Simulation summary

Task: estimate the LDA on r²SCAN+rVV10 geometries result for a slab model of the orthorhombic Pca21 Hf0.5Zr0.5O2 (001) surface (free-standing, 6 cation layers) (P along c, Hf/Zr alternating planes, 1×2, +P face capped with 2 OH⁻ and −P face with 2 H⁺, 1×Zn_Hf and 1×V_O per 53 Å² cell, dopants in the topmost cation layer at the H⁺-capped −P face) (remark: not checked against measurements; includes a lasting rearrangement of the host; sensitive to the arrangement of H).
Answer: vacuum-level step change ΔΔE_vac (doped minus undoped, positive minus negative side of the polarisation) -0.87 eV

Q: What does HSE06 hybrid DFT give for the C–Ga complex (C_O–Ga_Zr) in monoclinic zirconium(IV) oxide (space group P2_1/c, #14) (charge +2, spin 1/2, on the O site with 3 Zr at a mean 2.09 Å, about C1 symmetry, nucleus: Ga with 1 C at 1.90 Å and 4 O at 1.93 to 2.04 Å, part of the defect, 1.9 Å from the atom with the most spin) (remark: the isotropic part lacks core polarization)?
A: The gallium-69 hyperfine parameter along the principal axis of weakest coupling is 291 MHz, the ⁶⁹Ga A-tensor eigenvalue of intermediate magnitude is 294 MHz and the gallium-69 hyperfine parameter along the principal axis of strongest coupling is 337 MHz.

Q: What does rev-vdW-DF2 give for SiCl4* dissociating into SiCl3* and Cl* on Ru/Si-terminated RuSi (CsCl type) (110) precovered with 16.5 Ru per square nanometre (0.97 nm² of surface per periodic cell) (remark: this method missed its lab check on clean surfaces' barriers; the program warned about an electronic state; the saddle is mainly another motion than the bond's breaking; DFT didn't follow the whole path; further bonds break past the saddle)?
A: The activation energy from the adsorbed reactant is 0.07 eV and the apparent activation barrier, referenced to the gas-phase reactant is -0.62 eV.

Task: estimate the HSE06 hybrid DFT result for the P–Ti complex (P_Si–Ti_Si) in beta-trisilicon tetranitride (charge 0, spin 1/2, about C1 symmetry, nucleus: Si with 4 N at 1.68 to 1.76 Å, 2.99 Å from the atom with the most spin) (remark: the isotropic part lacks core polarization).
Answer: smallest-magnitude principal value of the ²⁹Si hyperfine tensor -11.2 MHz, ²⁹Si hyperfine parameter A2 (principal values ordered by magnitude) -12.3 MHz and largest-magnitude principal value of the ²⁹Si hyperfine tensor -13.0 MHz

Task: estimate the r²SCAN on r²SCAN+rVV10 geometries result for the reaction Si-O + H2S → Si-SH + H-O of one molecule with one Si-O bond in fluorosilicate glass (SiOF) with 7% F (modelled as Si36F8O68) (at one 1.63 Å bond picked for a low product, with the attacked Si bonded to 4 O, and the leaving O to 2 Si at an angle of 128° to the bond) (remark: not checked against measurements; the glass is a bond-switching model).
Answer: pre-reaction complex (PRC) formation energy from the free gas molecule and the empty glass host 0.35 eV

Q: What does RPBE//rev-vdW-DF2 give for HI on Mo(110) with 12.5 preadsorbed CO per nm² (1.12 nm² of surface per periodic cell) (remark: the same calculation in rev-vdW-DF2 missed its lab check on clean surfaces)?
A: The energy of adsorption (negative = exothermic) is 0.06 eV.

Task: estimate the r2SCAN meta-GGA result for the N–Si complex (N_O–Si_La) in A-lanthanum sesquioxide (most favourable atomic arrangement for each defect charge) (remark: not checked against measurements).
Answer: relaxation volume in charge state 0 -3.1 Å3, dE_f/dε for biaxial strain in the (001) plane, tension positive, q = 0 228 meV/%, strain sensitivity of the defect formation energy under [100] uniaxial tensile stress, signed minimum over orientations (q = 0) 39 meV/% and strain sensitivity of the defect formation energy under [100] uniaxial tensile stress, signed maximum over orientations (q = 0) 46 meV/%

Task: estimate the HSE06 hybrid DFT result for an O vacancy near the Al2O3/In-terminated InP(001) interface (5.8 Å into the amorphous Al2O3 from interface 1, the upper cation-terminated (001) face of InP against Al2O3, at a site bonded to 3 Al) (remark: one site in one model; one charge is only metastable; a nearby site is lower; a lower state of another sort isn't counted; not converged with the cell's size; a lower structure may be missing; this method missed its lab check).
Answer: (+2/0) charge transition level above the VBM of amorphous Al2O3 3.64 eV and Ec − E(+2/0), amorphous Al2O3 1.80 eV

Q: What does LAK ΔSCF on r²SCAN geometries give for an O atom (bonded to 2 Si at 1.59 to 1.66 Å with an angle of 166°; 2.2 Å from the defect's centre; 4.0 Å into the amorphous SiO2 from the electrode's outer plane) at an O vacancy (2.0 Å into the amorphous SiO2 from the electrode's outer plane) in a stack of pair of (001) TiN electrodes separated by amorphous HfO2 and amorphous SiO2 (stack enriched in O by 1.7 atoms/nm²) (remark: atoms' shifts narrowly missed their lab check; one small model of the interface; the stack has a lower, rebuilt form; the shift's zero is unsure by a few tenths of an eV; includes this model's interface dipole)?
A: The ΔBE(O 1s) vs. the defect-free a-HfO2 average at 3–5.5 Å from the metal is 0.32 eV.

Task: estimate the DFT (PBEsol) result for antisite disorder in ScAl (space group Pm-3m) (long-range order parameter 0.75, where 1 is ordered and 0 random, begun with parallel moments) (remark: relaxed without spin).
Answer: approximate Sc share of the projected DOS at the Fermi level 95 % and approximate Al share of the projected DOS at the Fermi level 5 %

Q: What does HISS give for the Al–C complex (Al_Si–C_Si) in alpha-quartz silicon(IV) oxide (space group P3_221, #154) (spin-polarized, total moment 1 μB at charge state 0 and 0 μB at charge state -1) (remark: this method missed its lab check)?
A: The ε(0/−1) − Ev is 2.69 eV and the Ec − ε(0/−1) is 6.28 eV.

Task: estimate the r²SCAN+rVV10//rev-vdW-DF2 result for the reaction SiH4* → SiH3* + H* on Si-terminated MnP-type RhSi(011) (axes b < a < c) precovered with 4.4 PF3 per nm² (1.58 nm² of surface per periodic cell) (remark: the same calculation in rev-vdW-DF2 missed its lab check on clean surfaces' barriers; no saddle was found on the path; the top lies below the separated reactants or products).
Answer: maximum energy along the proposed path relative to the separately adsorbed products 0.67 eV

Task: estimate the harmonic transition-state theory on RPBE//rev-vdW-DF2 result for the surface reaction cyclo[CCHCHCHCH]* → CHCHCHCHC* over the Al/Ru-terminated (110) plane of RuAl.
Answer: log10 kf(200 °C) in s⁻¹ 6.0, log10 kf(300 °C) in s⁻¹ 7.3, log10 kf(400 °C) in s⁻¹ 8.1 and base-10 logarithm of the reverse reaction rate constant in s⁻¹ at 300 °C 2.7

Q: What does r²SCAN with semicore states give for an O atom (bonded to 3 In and 1 Ga at 2.00 to 2.24 Å) (the higher in coupling of 2 such) in amorphous indium-gallium oxide (2:1 In:Ga) (defect-free, melt-quenched sample 3) (remark: such values missed their lab check; a learned potential made the glass)?
A: The ¹⁷O C_Q is 2.21 MHz.

Q: What does DD-PBE0 on HSE06 geometries give for the Al–Sc complex (Al_Mg–Sc_Mg) in magnesium monoxide (charge +1, spin 1/2, about C2v symmetry, nucleus: O with 6 Mg at 2.07 to 2.11 Å, 4.73 Å from the atom with the most spin, mean of 2 alike)?
A: The ¹⁷O isotropic hyperfine coupling constant is -2.91 MHz, the anisotropic part b of the ¹⁷O hyperfine interaction (A∥ = a_iso + 2b) is -0.21 MHz, the oxygen-17 quadrupole coupling constant (QCC) is 0.27 MHz and the spin-up minus spin-down electron count in the atom's Voronoi cell is 0.001 electrons.

Task: estimate the HSE06 on r²SCAN geometries result for a Ga atom (bonded to 4 O; 3.59 Å from the defect) at an O vacancy (charge 0; the missing O was bonded to 2 In and 1 Ga; nearest metals In at 1.9 Å, In at 2.1 Å, Ga at 2.1 Å, In at 3.4 Å and In at 3.5 Å) in amorphous indium-gallium oxide (3:1 In:Ga) (remark: such values missed their lab check; a learned potential made the glass; it may ionize in a larger cell; the sign means little, as η is near 1).
Answer: C_Q(⁷¹Ga) 17.3 MHz

Q: What does r²SCAN+rVV10 give for one oxygen atom on suspended defect-free monolayer 1H-WSe2 (permeation TS) (remark: the highest hop lies on one face, not in the crossing)?
A: The distance to the membrane center plane is 2.82 angstrom, the Bader effective charge of O is -0.96 e, the site-projected magnetic moment of O inside its PAW sphere is 0.00 Bohr magnetons, the shortest guest–sheet O–Se distance is 1.71 angstrom, the maximum atomic displacement in the sheet is 0.49 angstrom and the distortion energy of the sheet is 0.90 eV.

Task: estimate the r2SCAN meta-GGA result for the Cu–Ga complex (Cu_Zn–Ga_Zn) in zinc monoxide (q = 0) (remark: such values missed their lab check, which had only other elements).
Answer: initial-state chemical shift of the zinc 2p binding energy for one atom 4.3 Å from the centre of the defect, referenced to the perfect lattice 0.22 eV, initial-state chemical shift of the zinc 2p binding energy for one atom 4.4 Å from the centre of the defect, referenced to the perfect lattice 0.22 eV, initial-state chemical shift of the zinc 2p binding energy for one atom 4.5 Å from the centre of the defect, referenced to the perfect lattice 0.21 eV, initial-state chemical shift of the zinc 2p binding energy for one atom 4.7 Å from the centre of the defect, referenced to the perfect lattice -0.10 eV and initial-state chemical shift of the zinc 2p binding energy for one atom 5.1 Å from the centre of the defect, referenced to the perfect lattice 0.21 eV

Q: What does HSE06 on r²SCAN geometries give for a Zn atom (bonded to 4 O; 3.53 Å from the defect) at an O vacancy (charge 0; the missing O was bonded to 1 Ga and 3 Zn; nearest metals Ga at 1.5 Å, Zn at 1.6 Å, Zn at 2.7 Å, Zn at 2.8 Å and Zn at 3.1 Å) in amorphous gallium-zinc oxide (1:5 Ga:Zn) (remark: such values missed their lab check; a learned potential made the glass)?
A: The C_Q (e²qQ/h) of ⁶⁷Zn is 21.4 MHz.

Task: estimate the r2SCAN meta-GGA result for orthorhombic Pca2_1 ZrO2 with Y and Gd on 3.12% and 3.12% of the cation sites and compensating V_O on 1.56% of the O sites (no applied stress, one quasirandom Zr30YGdO63 supercell, lowest-energy route found for polarity inversion of 32 f.u., path unconstrained) (remark: not checked against measurements).
Answer: ferroelectric switching energy barrier 28.5 meV per formula unit

Q: What does HSE06 hybrid DFT give for interstitial H near the interface of SiO2 on Si0.5Ge0.5(001) strained to Si (0.6 Å into the amorphous SiO2 from interface 1, bonded to 1 Si at charge +1, bonded to 1 Si at charge -1) (remark: one site in one model; includes a wider rearrangement of the stack; its rebonding leaves an atom further out short of a bond; this method missed its lab check)?
A: The disproportionation energy U_eff for 2 D^q → D^(q+1) + D^(q−1), q = 0 is 0.24 eV.

Q: What does rev-vdW-DF2 give for TiBr4 adsorbed on Si-terminated C54-TiSi2(111) precovered with 17.6 H per nm² (1.36 nm² cell) (remark: this method missed its lab check on clean surfaces; the surface itself rearranges; an adsorbed state may be short-lived; the layer has a lower arrangement that the search missed; the search may have missed a lower arrangement of the layer; may include a further rebuilding of the surface; it binds differently on the clean surface)?
A: The adsorption energy difference from the bare surface (positive if weaker) is 0.50 eV.

Q: What does r2SCAN meta-GGA give for a Ge dangling bond (backed by two Si and one Ge) with added OH near the interface of SiO2 on relaxed Si0.25Ge0.75(001) (0.9 Å from interface 1 on the Si0.25Ge0.75 side) (remark: one site in one model; one charge is only metastable; a lower structure may be missing; the passivant also bonds to other atoms; its rebonding leaves an atom further out short of a bond; the same calculation in HSE06 missed its lab check)?
A: The thermodynamic charge transition level ε(+1/0) referenced to the Si0.25Ge0.75 valence band maximum is -0.83 eV.

Task: estimate the HSE06 ΔSCF result for a Si atom (bonded to 2 O at 1.67 Å, 1 B at 1.95 Å and 1 Si at 2.39 Å; bonded to the added B; 0.4 Å into the amorphous SiO2 from the interface) at a Si dangling bond (backed by three Si, a centre of the Pb family) with B in place of the Si (charge -1; spin moment 1 μB; 1.1 Å into the Si from the interface) in a stack of SiO2 on Si(001) (model 3) (remark: atoms' shifts narrowly missed their lab check; one small model of the interface; the mean of any spin-split line; the frozen core made Si's shifts 12% too large in test molecules).
Answer: Si 2p core-level shift relative to the same atom in the defect-free structure -0.80 eV

Q: What does rev-vdW-DF2 on r²SCAN+rVV10 geometries give for the reaction Ge-Se + NH3 → Ge-NH2 + H-Se of one molecule with one Ge-Se bond in amorphous GeSe network (for one 2.43 Å bond between the attacked Ge (bound to 2 Se, 2 Ge) and the leaving Se (bound to 2 Ge, bond angle 94°), selected for a low-energy transition state) (remark: barely checked against measurements; a learned potential made the glass; probably about 0.2 eV too low, to judge by coupled cluster on molecules; the highest of 2 saddles)?
A: The relative TS energy ΔETS (w.r.t. the gas-phase reactant and guest-free glass) is 0.95 eV and the transition-state energy above the molecule's lowest state beside the bond is 1.36 eV.

Task: estimate the LAK on r²SCAN geometries result for a Ga atom (neighbours O at 1.83, 1.85 and 1.92 Å; H at 1.58 Å; nearest metal Ga at 2.94 Å; 1.58 Å from the defect) at an O vacancy holding one H (charge -1; as H on metal; the missing O was bonded to 1 Ga and 3 Zn; nearest metals Ga at 1.8 Å, Zn at 2.0 Å, Zn at 2.0 Å, Zn at 2.6 Å and In at 3.3 Å) in amorphous oxide with a metal composition of In:Ga:Zn = 1:3:6 (remark: such values missed their lab check; a learned potential made the glass; it may ionize in a larger cell; metals trap two of the electrons, and in HSE06 such forms are almost never as stable as charge +1).
Answer: C_Q(⁷¹Ga) 10.7 MHz and EFG tensor asymmetry 0.71

Q: What does r2SCAN meta-GGA give for a substitutional Si impurity at the Ta site (Si_Ta) in hexagonal Ta5N6 (space group P6_3/mcm, #193) (lowest-energy inequivalent site)?
A: The net Bader charge of silicon is 3.04 e, the Si magnetic moment is 0 Bohr magnetons, the defect relaxation volume is -5.2 Å3 and the nearest Si–N separation is 1.96 angstrom.

Q: What does r²SCAN+rVV10//rev-vdW-DF2 give for the dissociation of adsorbed CH3C(CH2)NH into adsorbed CH2C(CH2)NH and H on the Hf/N-terminated HfN(100) surface (remark: not checked against measurements)?
A: The reaction energy for separately adsorbed reactants and products is -0.43 eV.

Q: What does r2SCAN meta-GGA give for an ordered alloy with Se substituting for 1 of 16 Cu atoms in copper (space group Fm-3m, #225) (neutral Cu15Se cell of space group Im-3m, uniaxial tension along [110], other stress components relaxed)?
A: The volumetric strain at a tensile strain of 1% is 0.2 %, the volumetric strain at a tensile strain of 2.5% is 0.6 %, the volumetric strain at a tensile strain of 5% is 1.1 %, the volumetric strain at a tensile strain of 6.2% is 1.3 %, the volumetric strain at a tensile strain of 7.5% is 1.4 % and the volumetric strain at a tensile strain of 8.2% is 1.4 %.

Task: estimate the ωB97M-V/SMD//B3LYP-D4 result for the aqueous cleavage of the Si-C bond of SiF3-CF3 (a cluster model of a low-k film, as made or after a plasma) by F⁻ (3 further explicit waters, etchant at 1 mol/L, associative path) (remark: this method missed its lab check; no saddle was found, so a constrained structure stands in for it).
Answer: ΔG_TS1 relative to the sum of the isolated reactants (Si–F bond making, T = 25 °C) 31.1 kJ mol⁻¹

Task: estimate the HSE06 hybrid DFT result for the F-decorated V_O near the interface between Al2O3 and GaN(0001) (a-Al2O3/GaN(0001) Ga-face, interface 1, 2.7 Å into the a-Al2O3) (remark: one site in one model; includes a wider rearrangement of the stack; a lower structure may be missing; not checked against measurements).
Answer: binding energy relative to an isolated F atom (positive if bound) with the Fermi level at the valence band maximum of GaN 2.35 eV, Eb vs. free F atom (EF = Ev + Eg/2 in GaN, > 0 if bound) 3.95 eV and Eb vs. free F atom (EF = Ec of GaN, > 0 if bound) 5.56 eV

Task: estimate the HSE06 hybrid DFT result for the B–P complex (B_Si–P_Si) in orthorhombic disilicon dinitride oxide (space group Cmc2_1, #36) (most favourable atomic arrangement for each defect charge) (remark: the supercell may bias an open shell's anisotropy; not checked against measurements).
Answer: strain derivative of the defect formation energy, dE_f/dε, for biaxial tension in the (001) plane, q = +1, EF at the VBM 285 meV/% and formation energy change per unit tensile strain under [100] uniaxial stress, q = +1, EF at the valence band maximum 126 meV/%